First-principles data

K4SrSe2F2 (#123) (uniaxially strained by -1.2% along [001]) was studied in PBE+D3(BJ), where its average strain perpendicular to the loading direction equals 0.007 %.
NiAs-type PtSn (P63/mmc) (+1% uniaxial strain along [1-100]) was studied in DFT (PBEsol), where its average strain perpendicular to the loading direction equals -0.401 %.